Relaxed structures from a DFT study of interstitial O near the interface of SiO2 on Si(001) (model 3)

They can include metastable forms and reference structures, such as a clean host or a free molecule. Learned potentials proposed many of the starting structures, and made any amorphous part.

A periodic cell (H6O70Si133), relaxed in r2SCAN:
209
Lattice="10.8886 0 0 0 10.8886 0 0.5359 0.1607 30.0152" pbc="T T T"
O 8.318 2.709 0.24
O 2.81 8.198 0.151
Si 4.391 4.114 0.627
Si 1.656 7.106 0.605
Si 3.928 9.322 0.625
Si 1.28 1.292 0.715
Si 9.134 9.104 0.739
Si 7.244 1.569 0.767
Si 9.431 3.78 0.828
Si 7.444 7.384 0.762
Si 2.814 5.416 1.848
Si 5.572 8.215 1.941
Si 2.824 0.039 1.967
Si 5.668 2.776 2.048
Si 8.316 5.524 1.96
Si 0.084 8.211 1.964
Si 8.293 10.849 2.092
Si 0.039 2.624 2.176
Si 4.221 1.391 3.325
Si 1.483 4.093 3.322
Si 4.215 6.768 3.261
Si 1.449 9.571 3.343
Si 6.976 4.168 3.392
Si 9.706 6.794 3.371
Si 6.835 9.571 3.408
Si 9.623 1.27 3.516
Si 2.844 8.157 4.634
Si 2.849 2.741 4.691
Si 0.152 5.438 4.734
Si 5.552 5.472 4.718
Si 8.272 8.169 4.687
Si 5.523 0.046 4.763
Si 8.283 2.742 4.756
Si 0.137 10.849 4.814
Si 1.496 1.377 6.089
Si 6.905 1.398 6.11
Si 4.203 4.098 6.073
Si 9.671 4.079 6.097
Si 1.507 6.819 6.064
Si 6.922 6.826 6.08
Si 4.165 9.522 6.061
Si 9.623 9.496 6.108
Si 8.287 5.444 7.429
Si 2.849 5.458 7.438
Si 11.009 8.148 7.44
Si 5.549 8.187 7.433
Si 2.828 10.886 7.442
Si 8.276 10.899 7.445
Si 11.018 2.717 7.461
Si 5.551 2.751 7.458
Si 4.189 1.372 8.788
Si 9.641 1.36 8.822
Si 1.501 4.077 8.801
Si 6.931 4.098 8.815
Si 4.199 6.823 8.811
Si 9.656 6.784 8.796
Si 1.458 9.53 8.806
Si 6.901 9.551 8.804
Si 11.02 5.417 10.148
Si 8.275 8.156 10.119
Si 2.855 2.72 10.176
Si 8.277 2.724 10.186
Si 5.565 5.459 10.164
Si 2.829 8.187 10.173
Si 5.538 10.93 10.155
Si 10.999 10.884 10.183
Si 1.497 1.354 11.537
Si 4.234 4.081 11.537
Si 9.676 4.071 11.531
Si 1.489 6.769 11.509
Si 6.923 6.826 11.514
Si 9.605 9.502 11.497
Si 4.18 9.59 11.524
Si 6.868 1.392 11.55
Si 8.282 5.434 12.848
Si 10.948 8.089 12.817
Si 5.567 8.24 12.834
Si 8.195 10.84 12.831
Si 11.039 2.705 12.894
Si 2.891 5.443 12.885
Si 5.553 2.765 12.989
Si 2.844 10.921 12.956
Si 9.578 1.294 14.11
Si 1.441 9.408 14.131
Si 1.536 4.086 14.249
Si 9.57 6.796 14.241
Si 4.276 6.871 14.195
Si 6.986 4.149 14.318
Si 6.856 9.55 14.304
Si 4.178 1.425 14.396
Si 10.893 10.711 15.396
Si 10.963 5.419 15.507
Si 2.837 8.144 15.528
Si 8.355 2.674 15.574
Si 5.804 5.768 15.601
Si 8.243 8.165 15.634
Si 5.547 10.943 15.743
Si 3.027 2.998 15.778
O 1.059 0.858 16.1
Si 10.127 3.647 16.773
Si 4.458 4.464 16.846
Si 1.533 6.681 16.811
Si 3.998 9.602 16.925
Si 9.412 9.7 16.902
Si 7.287 1.141 17.012
Si 0.841 1.993 17.236
O 2.377 2.529 17.258
O 2.219 5.265 17.338
Si 6.934 7.085 17.273
O 8.352 10.85 17.344
H 3.062 10.485 17.678
O 5.495 3.623 17.757
O 3.568 5.377 17.949
H 9.778 4.053 18.144
O 0.994 7.474 18.119
O 9.834 9.038 18.342
Si 5.409 8.514 18.398
O 11.177 1.217 18.546
O 7.088 1.825 18.494
Si 6.542 3.286 18.919
O 7.712 4.407 19.027
O 9.6 6.451 19.015
Si 10.571 7.757 19.006
Si 8.031 6.003 19.173
O 6.021 9.816 19.226
O 4.822 7.516 19.568
Si 10.911 1.26 20.137
O 5.772 3.231 20.319
O 9.328 1.193 20.514
O 11.064 8.164 20.489
O 4.705 0.837 20.68
O 0.648 2.644 20.652
O 7.696 6.364 20.735
Si 5.669 10.429 20.692
O 0.709 10.814 20.772
O 3.231 2.961 21.011
Si 4.71 2.377 21.186
Si 4.574 7.706 21.16
O 1.592 5.001 21.379
Si 10.953 9.478 21.43
O 7.044 10.899 21.374
O 3.044 7.3 21.489
O 4.905 9.256 21.524
Si 8.598 0.267 21.637
Si 1.762 3.38 21.551
O 9.369 9.733 21.678
O 5.52 6.744 22.042
Si 7.009 6.142 22.192
Si 2.331 6.102 22.307
O 6.976 4.577 22.634
O 5.232 2.531 22.715
O 0.808 9.208 22.829
O 8.742 0.989 23.067
O 1.481 2.871 23.056
O 3.467 5.264 23.102
O 1.344 6.716 23.423
O 7.743 6.975 23.371
Si 6.196 3.507 23.583
H 1.933 3.278 23.802
Si 0.682 8.079 23.977
O 10.037 7.763 24.286
O 7.191 2.573 24.448
Si 8.077 1.219 24.511
O 5.314 4.35 24.65
Si 3.905 5.126 24.641
Si 8.599 7.228 24.718
O 7.175 10.808 24.919
O 2.724 4.22 25.297
O 4.038 6.574 25.334
O 1.383 8.605 25.314
O 9.297 1.441 25.547
O 8.73 5.82 25.527
O 7.96 8.373 25.68
O 5.439 8.824 25.715
Si 6.88 9.558 25.92
H 2.84 10.601 25.875
O 0.751 2.688 26.154
Si 4.546 7.659 26.425
Si 2.16 9.44 26.458
Si 2.028 3.57 26.603
Si 10.152 2.238 26.654
O 9.362 3.617 27
Si 8.973 5.195 27.001
O 3.265 8.405 27.081
O 3.121 2.621 27.317
O 5.297 4.151 27.415
O 6.922 10.181 27.422
O 5.409 6.832 27.53
O 1.628 4.781 27.586
O 1.107 9.966 27.573
O 5.37 1.445 27.735
O 10.185 6.038 27.702
O 7.607 5.363 27.84
O 10.357 1.195 27.885
Si 4.567 2.82 28.005
Si 6.023 5.443 28.101
Si 6.146 0.23 28.489
Si 0.58 5.529 28.558
Si 11.021 10.77 28.583
O 9.908 9.743 29.177
O 1.381 6.727 29.288
H 7.689 7.312 29.344
O 5.09 10.193 29.299
O 7.208 0.926 29.48
O 4.404 3.115 29.591
O 10.912 4.447 29.614
H 2.334 2.383 29.725
O 5.756 5.357 29.705
O 0.94 0.336 29.904

A periodic cell (H6O70Si133, charge +1, net moment 1 μB), relaxed in r2SCAN:
209
Lattice="10.8886 0 0 0 10.8886 0 0.5359 0.1607 30.0152" pbc="T T T"
O 2.815 8.214 0.153
O 8.334 2.722 0.25
Si 4.394 4.12 0.627
Si 1.655 7.123 0.585
Si 3.941 9.333 0.611
Si 1.289 1.299 0.699
Si 9.142 9.113 0.727
Si 7.258 1.581 0.757
Si 9.447 3.797 0.823
Si 7.451 7.393 0.752
Si 2.816 5.431 1.849
Si 5.583 8.226 1.94
Si 2.841 0.06 1.962
Si 8.326 5.542 1.965
Si 0.093 8.233 1.967
Si 5.682 2.792 2.055
Si 8.309 10.861 2.092
Si 0.062 2.64 2.172
Si 4.234 1.409 3.321
Si 1.491 4.113 3.32
Si 4.221 6.785 3.251
Si 1.462 9.596 3.331
Si 6.986 4.189 3.388
Si 9.717 6.816 3.369
Si 6.846 9.588 3.401
Si 9.636 1.293 3.502
Si 2.857 8.181 4.636
Si 2.863 2.765 4.696
Si 0.167 5.463 4.737
Si 5.562 5.499 4.724
Si 8.285 8.194 4.696
Si 5.539 0.068 4.764
Si 8.297 2.765 4.758
Si 0.15 10.874 4.816
Si 1.504 1.407 6.088
Si 6.921 1.421 6.104
Si 4.215 4.125 6.073
Si 9.683 4.108 6.089
Si 1.524 6.845 6.061
Si 6.933 6.852 6.081
Si 4.18 9.547 6.055
Si 9.637 9.526 6.109
Si 8.305 5.47 7.433
Si 0.139 8.175 7.445
Si 5.561 8.218 7.442
Si 2.842 10.912 7.443
Si 8.291 0.045 7.458
Si 0.141 2.758 7.469
Si 5.57 2.779 7.46
Si 2.866 5.492 7.454
Si 4.198 1.405 8.776
Si 9.656 1.404 8.825
Si 1.504 4.126 8.811
Si 6.951 4.126 8.812
Si 9.673 6.813 8.793
Si 4.222 6.856 8.823
Si 1.48 9.554 8.805
Si 6.913 9.584 8.806
Si 8.292 8.183 10.116
Si 5.539 0.074 10.159
Si 2.869 2.763 10.166
Si 8.294 2.768 10.207
Si 5.601 5.491 10.175
Si 11.033 5.473 10.184
Si 2.846 8.216 10.197
Si 11.024 10.923 10.172
Si 1.524 1.39 11.518
Si 6.861 1.435 11.541
Si 4.237 4.129 11.52
Si 6.964 6.853 11.529
Si 9.625 9.544 11.466
Si 4.195 9.621 11.54
Si 9.685 4.124 11.561
Si 1.502 6.826 11.557
Si 5.586 8.25 12.836
Si 10.975 8.205 12.849
Si 8.188 10.852 12.783
Si 11.067 2.731 12.878
Si 2.918 5.472 12.912
Si 8.326 5.504 12.923
Si 2.862 0.085 12.968
Si 5.542 2.818 12.976
Si 9.58 1.305 14.019
Si 4.29 6.915 14.223
Si 1.444 9.536 14.201
Si 1.601 4.049 14.252
Si 6.946 4.197 14.314
Si 9.671 6.886 14.293
Si 6.903 9.544 14.279
Si 4.218 1.448 14.402
Si 8.351 2.679 15.441
Si 10.848 10.849 15.449
Si 11.157 5.505 15.479
Si 2.837 8.218 15.538
Si 5.771 5.779 15.677
Si 8.276 8.223 15.693
Si 5.606 10.936 15.69
Si 3.062 2.971 15.835
O 0.774 1.221 16.111
Si 9.793 4.058 16.625
Si 7.281 1.204 16.936
Si 4.227 4.659 16.917
Si 1.794 6.614 16.902
Si 4.034 9.662 16.902
Si 9.409 9.793 16.974
O 2.417 2.535 17.331
H 8.838 4.957 17.28
Si 6.934 7.122 17.307
O 2.996 5.631 17.432
Si 0.898 2 17.514
O 8.363 10.97 17.468
H 3.101 10.599 17.596
O 10.725 3.21 17.684
O 6.755 2.071 18.207
O 5.049 4.112 18.212
O 1.062 7.257 18.201
O 9.97 9.02 18.309
Si 5.375 8.533 18.413
O 0.577 0.96 18.693
Si 6.315 3.438 18.955
O 9.594 6.455 19.044
Si 10.633 7.705 19.016
O 7.578 4.452 19.092
Si 8.021 6.026 19.218
O 5.999 9.794 19.277
O 4.711 7.516 19.527
Si 11.008 1.113 20.243
O 5.816 3.07 20.424
O 9.396 1.017 20.485
O 11.105 8.126 20.503
O 0.658 2.543 20.732
O 4.7 0.726 20.842
O 7.747 6.391 20.791
Si 5.683 10.34 20.779
O 0.785 10.728 20.99
O 3.245 2.865 21.08
Si 4.536 7.621 21.145
Si 4.721 2.28 21.297
O 1.61 4.905 21.421
O 7.089 10.793 21.407
O 3.015 7.224 21.521
Si 10.992 9.366 21.54
Si 1.777 3.288 21.62
O 4.944 9.133 21.579
Si 8.645 0.167 21.661
O 9.408 9.632 21.783
O 5.482 6.593 21.942
Si 6.991 6.093 22.2
Si 2.349 6.003 22.35
O 7.009 4.525 22.634
O 5.237 2.485 22.821
O 0.838 9.037 22.929
O 8.782 0.973 23.048
O 1.501 2.803 23.133
O 3.518 5.183 23.116
O 7.602 6.953 23.432
O 1.379 6.562 23.511
Si 6.242 3.479 23.621
H 1.979 3.212 23.861
Si 0.655 7.897 24.051
O 9.995 7.563 24.228
Si 8.135 1.198 24.502
O 7.259 2.557 24.472
O 5.388 4.351 24.689
Si 3.964 5.099 24.657
Si 8.538 7.161 24.731
O 7.232 10.788 24.914
O 2.792 4.2 25.338
O 4.081 6.567 25.314
O 9.362 1.407 25.537
O 1.251 8.398 25.455
O 8.632 5.76 25.558
O 8.006 8.358 25.698
O 5.48 8.82 25.712
H 2.716 10.46 25.702
Si 6.924 9.547 25.917
O 0.774 2.706 26.168
Si 4.583 7.652 26.406
Si 2.118 9.343 26.44
Si 2.056 3.57 26.625
Si 10.183 2.223 26.651
O 9.361 3.578 27.018
Si 8.957 5.151 27.018
O 3.296 8.391 27.062
O 3.122 2.605 27.361
O 5.294 4.15 27.437
O 6.954 10.181 27.421
O 5.449 6.828 27.517
O 1.659 4.79 27.602
O 1.159 9.95 27.602
O 5.391 1.446 27.738
O 10.186 6.013 27.673
O 10.398 1.185 27.888
O 7.624 5.315 27.916
Si 4.577 2.812 28.02
Si 6.032 5.439 28.111
Si 6.172 0.23 28.477
Si 0.586 5.54 28.539
Si 11.053 10.759 28.581
O 9.927 9.738 29.17
O 1.369 6.754 29.277
H 7.692 7.319 29.337
O 5.116 10.194 29.295
O 7.226 0.93 29.482
O 4.424 3.098 29.615
O 10.925 4.474 29.619
H 2.326 2.386 29.697
O 5.735 5.379 29.717
O 0.945 0.325 29.926

A periodic cell (H6O70Si133, charge -1, net moment 1 μB), relaxed in r2SCAN:
209
Lattice="10.8886 0 0 0 10.8886 0 0.5359 0.1607 30.0152" pbc="T T T"
O 2.815 8.197 0.145
O 8.322 2.709 0.25
Si 4.407 4.11 0.64
Si 1.659 7.11 0.609
Si 3.934 9.322 0.621
Si 1.284 1.303 0.718
Si 9.146 9.104 0.745
Si 7.251 1.569 0.782
Si 9.431 3.781 0.843
Si 7.458 7.383 0.768
Si 2.822 5.414 1.845
Si 5.581 8.216 1.937
Si 2.831 0.041 1.963
Si 8.325 5.525 1.974
Si 0.097 8.215 1.973
Si 5.681 2.776 2.063
Si 8.306 10.848 2.097
Si 0.047 2.627 2.183
Si 4.232 1.386 3.327
Si 1.497 4.092 3.324
Si 4.228 6.765 3.258
Si 1.464 9.575 3.348
Si 6.989 4.167 3.405
Si 9.723 6.794 3.379
Si 6.848 9.566 3.408
Si 9.637 1.267 3.52
Si 2.861 8.155 4.632
Si 2.865 2.74 4.691
Si 0.173 5.437 4.738
Si 5.564 5.473 4.723
Si 8.287 8.169 4.692
Si 5.539 0.042 4.763
Si 8.299 2.737 4.759
Si 0.154 10.852 4.82
Si 1.514 1.381 6.094
Si 6.924 1.39 6.111
Si 4.219 4.093 6.075
Si 9.69 4.075 6.093
Si 1.533 6.817 6.066
Si 6.939 6.823 6.083
Si 4.184 9.515 6.059
Si 9.642 9.495 6.111
Si 8.309 5.437 7.424
Si 2.876 5.457 7.446
Si 0.141 8.142 7.437
Si 5.569 8.185 7.435
Si 2.847 10.88 7.435
Si 0.149 2.726 7.463
Si 5.572 2.745 7.454
Si 8.299 10.897 7.452
Si 4.208 1.365 8.778
Si 9.672 1.36 8.822
Si 1.509 4.097 8.807
Si 6.958 4.087 8.808
Si 4.238 6.811 8.822
Si 9.678 6.776 8.79
Si 1.486 9.518 8.799
Si 6.924 9.543 8.806
Si 2.867 2.721 10.145
Si 8.296 8.136 10.113
Si 5.558 10.924 10.149
Si 8.311 2.727 10.183
Si 5.616 5.447 10.175
Si 11.039 5.442 10.174
Si 2.855 8.173 10.17
Si 11.029 10.872 10.172
Si 1.529 1.35 11.51
Si 6.901 1.387 11.529
Si 4.237 4.075 11.502
Si 9.695 4.081 11.543
Si 1.507 6.804 11.547
Si 6.99 6.795 11.547
Si 9.63 9.483 11.473
Si 4.213 9.562 11.513
Si 5.593 8.198 12.825
Si 8.216 10.805 12.791
Si 11.059 2.689 12.858
Si 5.571 2.769 12.932
Si 2.907 5.424 12.872
Si 8.368 5.445 12.941
Si 10.983 8.161 12.868
Si 2.885 10.913 12.92
Si 9.597 1.263 14.043
Si 1.582 4.019 14.21
Si 4.273 6.853 14.193
Si 1.433 9.544 14.19
Si 4.276 1.354 14.329
Si 6.949 4.139 14.302
Si 9.73 6.803 14.343
Si 6.911 9.489 14.275
Si 8.285 2.577 15.436
Si 2.815 8.172 15.437
Si 10.942 10.92 15.516
Si 11.146 5.367 15.569
Si 5.78 5.752 15.634
Si 3.108 2.893 15.66
Si 8.315 8.175 15.659
Si 5.592 10.842 15.712
O 0.878 1.197 16.241
Si 9.942 3.663 16.586
Si 4.258 4.544 16.794
Si 3.954 9.567 16.878
Si 9.503 9.718 16.915
Si 7.309 1.069 16.961
O 2.539 2.504 17.159
Si 6.918 7.114 17.255
Si 0.879 2.469 17.446
O 3.092 5.531 17.406
O 8.398 10.824 17.475
Si 1.465 5.454 17.622
H 3.032 10.522 17.555
H 9.308 4.296 17.745
O 5.095 3.873 18.019
O 10.168 8.866 18.166
O 6.857 1.923 18.286
O 1.067 4.062 18.339
O 1.077 6.826 18.427
Si 5.347 8.502 18.383
O 0.367 1.489 18.666
Si 6.32 3.326 18.89
O 7.511 4.42 19.035
O 9.492 6.409 19.029
Si 10.646 7.549 19.004
Si 7.925 5.993 19.161
O 5.929 9.799 19.246
O 4.769 7.473 19.545
Si 10.857 1.282 20.188
O 5.736 3.073 20.363
O 9.246 1.14 20.468
O 11.024 8.087 20.486
O 7.633 6.366 20.736
Si 5.589 10.375 20.727
O 0.62 10.756 20.697
O 4.586 0.749 20.786
O 0.495 2.542 21.024
O 3.149 2.907 21.044
Si 4.522 7.636 21.141
Si 4.625 2.307 21.233
Si 10.882 9.428 21.372
O 6.97 10.866 21.392
O 1.518 4.932 21.51
O 2.994 7.222 21.469
O 4.861 9.172 21.547
Si 8.539 0.218 21.6
O 9.292 9.672 21.622
Si 1.718 3.314 21.702
O 5.458 6.674 22.037
Si 6.96 6.107 22.182
Si 2.293 6.065 22.353
O 6.946 4.537 22.613
O 5.15 2.514 22.763
O 0.735 9.199 22.789
O 8.732 0.924 23.041
O 3.452 5.253 23.147
O 1.619 2.84 23.244
O 7.68 6.938 23.38
O 1.348 6.734 23.474
Si 6.17 3.479 23.573
H 2.117 3.3 23.925
Si 0.637 8.098 23.958
O 9.995 7.75 24.262
O 7.186 2.541 24.413
Si 8.088 1.2 24.482
O 5.338 4.348 24.665
Si 3.933 5.13 24.668
Si 8.564 7.206 24.703
O 7.193 10.796 24.936
O 4.078 6.587 25.335
O 1.317 8.665 25.296
O 2.77 4.239 25.372
O 9.318 1.456 25.505
O 8.724 5.804 25.519
O 7.933 8.343 25.684
O 5.425 8.855 25.759
Si 6.886 9.555 25.936
H 2.842 10.604 25.87
O 0.756 2.705 26.193
Si 4.538 7.673 26.442
Si 2.136 9.453 26.44
Si 10.146 2.24 26.641
Si 2.04 3.572 26.646
O 9.34 3.608 26.998
Si 8.965 5.189 26.995
O 3.224 8.393 27.059
O 3.122 2.606 27.356
O 5.288 4.158 27.427
O 6.952 10.181 27.439
O 1.644 4.782 27.631
O 5.388 6.844 27.56
O 1.107 9.986 27.573
O 5.392 1.447 27.733
O 10.185 6.025 27.694
O 7.599 5.375 27.833
O 10.325 1.186 27.868
Si 4.579 2.815 28.019
Si 6.017 5.452 28.11
Si 6.16 0.23 28.494
Si 0.573 5.534 28.572
Si 11.013 10.781 28.579
O 9.917 9.743 29.182
O 1.36 6.743 29.3
H 7.714 7.303 29.349
O 5.093 10.191 29.29
O 7.21 0.926 29.497
O 4.435 3.099 29.608
O 10.902 4.455 29.625
H 2.35 2.402 29.741
O 5.768 5.355 29.716
O 0.932 0.37 29.892

A periodic cell (H6O70Si133), relaxed in r2SCAN:
209
Lattice="10.8886 0 0 0 10.8886 0 0.5359 0.1607 30.0152" pbc="T T T"
O 8.319 2.692 0.236
O 2.808 8.182 0.153
Si 4.38 4.104 0.629
Si 1.652 7.091 0.604
Si 3.931 9.304 0.619
Si 1.281 1.27 0.716
Si 9.126 9.089 0.725
Si 7.241 1.557 0.764
Si 9.433 3.765 0.816
Si 7.439 7.366 0.751
Si 2.801 5.398 1.851
Si 8.309 5.504 1.947
Si 5.567 8.191 1.937
Si 2.824 0.017 1.965
Si 5.657 2.757 2.042
Si 0.072 8.191 1.957
Si 8.282 10.828 2.085
Si 10.925 2.606 2.167
Si 4.214 1.369 3.324
Si 1.47 4.068 3.324
Si 4.206 6.746 3.258
Si 1.44 9.548 3.335
Si 6.966 4.149 3.381
Si 9.692 6.77 3.366
Si 6.825 9.547 3.404
Si 9.617 1.247 3.502
Si 2.827 8.127 4.629
Si 2.835 2.713 4.692
Si 8.268 2.713 4.738
Si 0.126 5.403 4.733
Si 5.538 5.444 4.713
Si 8.256 8.141 4.686
Si 0.123 10.823 4.805
Si 5.509 10.905 4.761
Si 1.476 1.346 6.088
Si 6.896 1.371 6.096
Si 9.639 4.04 6.099
Si 4.188 4.071 6.071
Si 1.487 6.782 6.051
Si 6.901 6.796 6.078
Si 4.146 9.491 6.058
Si 9.61 9.468 6.102
Si 5.537 2.715 7.444
Si 2.822 5.425 7.434
Si 8.249 5.403 7.431
Si 10.988 8.102 7.426
Si 5.522 8.151 7.433
Si 2.8 10.844 7.439
Si 8.259 10.87 7.436
Si 10.989 2.676 7.461
Si 4.17 1.337 8.763
Si 9.624 1.307 8.834
Si 1.464 4.046 8.794
Si 6.885 4.064 8.827
Si 9.631 6.741 8.782
Si 4.159 6.795 8.815
Si 1.438 9.466 8.8
Si 6.882 9.522 8.788
Si 2.82 2.67 10.14
Si 8.243 8.11 10.093
Si 5.505 10.887 10.135
Si 8.261 2.696 10.177
Si 5.483 5.413 10.177
Si 10.999 5.397 10.153
Si 2.801 8.149 10.208
Si 10.971 10.785 10.183
Si 1.51 1.249 11.479
Si 6.833 1.36 11.502
Si 9.661 4.046 11.526
Si 6.862 6.803 11.471
Si 9.584 9.391 11.518
Si 4.169 9.56 11.548
Si 4.101 4.056 11.553
Si 1.45 6.735 11.56
Si 11.066 2.606 12.788
Si 8.229 5.444 12.794
Si 8.144 10.767 12.752
Si 5.484 2.738 12.898
Si 10.921 8.005 12.932
Si 5.527 8.178 12.854
Si 2.752 5.373 13.001
Si 2.84 10.887 12.993
Si 9.571 1.222 13.935
Si 6.895 4.123 14.179
Si 4.229 6.816 14.238
Si 1.431 9.388 14.217
Si 6.86 9.514 14.273
Si 4.192 1.466 14.391
Si 1.359 3.918 14.358
Si 9.504 6.661 14.351
Si 8.476 2.796 15.27
Si 10.134 4.573 15.365
Si 10.897 10.821 15.366
Si 5.858 5.741 15.586
Si 2.794 8.07 15.614
Si 5.632 0.1 15.679
Si 8.288 8.219 15.665
Si 3.094 3.049 15.865
O 0.866 1.163 16.026
Si 7.445 1.273 16.871
Si 4.049 9.629 16.873
Si 9.503 9.789 16.892
Si 4.408 4.717 16.963
O 2.615 2.34 17.316
Si 6.968 7.143 17.263
Si 1.01 2.03 17.383
Si 10.949 4.168 17.437
O 1.306 5.223 17.382
Si 2.14 6.596 17.385
O 8.455 10.969 17.363
H 3.099 10.525 17.593
O 3.618 5.971 17.713
O 5.246 3.964 18.133
O 7.029 2.049 18.238
O 10.117 9.098 18.25
Si 5.438 8.569 18.388
O 1.346 7.504 18.477
O 0.458 1.084 18.583
H 10.204 4.233 18.701
Si 6.56 3.444 18.896
O 7.797 4.507 18.881
O 9.707 6.588 18.972
Si 8.139 6.095 19.128
Si 10.756 7.841 19.057
O 6.055 9.88 19.199
O 4.867 7.6 19.589
Si 11.083 1.266 20.17
O 6.089 3.17 20.405
O 9.495 1.278 20.543
O 0.889 2.664 20.56
O 11.032 8.254 20.592
O 4.787 0.885 20.724
O 7.815 6.347 20.72
Si 5.764 10.485 20.68
O 3.462 3.113 20.942
O 0.837 10.855 20.903
Si 4.893 2.431 21.205
Si 4.676 7.77 21.186
O 1.734 5.054 21.33
O 7.169 10.985 21.268
Si 1.967 3.436 21.482
O 3.145 7.385 21.547
O 5.059 9.307 21.558
Si 11.016 9.549 21.555
Si 8.686 0.397 21.651
O 9.454 9.876 21.827
O 5.626 6.766 22.015
Si 7.116 6.167 22.182
Si 2.423 6.152 22.306
O 7.07 4.622 22.692
O 5.324 2.586 22.763
O 0.87 9.232 22.94
O 1.684 2.879 22.969
O 8.702 1.176 23.055
O 3.545 5.312 23.114
O 7.849 7.027 23.342
O 1.389 6.714 23.404
Si 6.267 3.573 23.645
H 2.088 3.289 23.741
Si 0.751 8.055 24.037
O 10.119 7.726 24.374
Si 8.085 1.277 24.535
O 7.214 2.642 24.568
O 5.37 4.429 24.685
Si 3.942 5.165 24.663
Si 8.644 7.244 24.732
O 7.198 10.838 24.894
O 2.763 4.229 25.284
O 4.026 6.606 25.374
O 1.479 8.526 25.38
O 8.697 5.83 25.543
O 9.331 1.421 25.554
O 8.005 8.414 25.66
O 5.48 8.824 25.695
Si 6.909 9.584 25.897
H 2.845 10.604 25.884
O 0.773 2.691 26.119
Si 4.592 7.681 26.447
Si 2.209 9.435 26.498
Si 10.186 2.235 26.648
Si 2.044 3.576 26.579
O 9.39 3.612 26.985
Si 8.976 5.184 27.003
O 3.349 8.454 27.143
O 3.124 2.622 27.302
O 5.296 4.151 27.421
O 6.932 10.201 27.402
O 5.466 6.834 27.527
O 1.627 4.78 27.562
O 1.132 9.951 27.594
O 5.361 1.44 27.74
O 10.187 6.036 27.696
O 10.406 1.199 27.884
O 7.623 5.316 27.869
Si 4.563 2.818 28.005
Si 6.038 5.431 28.111
Si 6.147 0.225 28.484
Si 0.583 5.519 28.547
Si 11.033 10.758 28.589
O 9.903 9.737 29.163
O 1.387 6.712 29.28
H 7.678 7.299 29.334
O 5.104 10.172 29.295
O 7.21 0.92 29.472
O 4.386 3.112 29.589
O 10.914 4.433 29.6
H 2.329 2.344 29.705
O 5.748 5.351 29.712
O 0.93 0.306 29.928
